First-principles data

At the r2SCAN+rVV10 level, CeSc2Br6 (C2/m) shows a hole mass (along b) of 4.7 m_e and a hole mass (at 2° from c) of 15 m_e.

At the r2SCAN+rVV10 level, SrSn2Se3 (Immm) shows a hole mass (along b) of 0.087 m_e, a hole mass (along a) of 0.30 m_e and a hole mass (along c) of 0.34 m_e.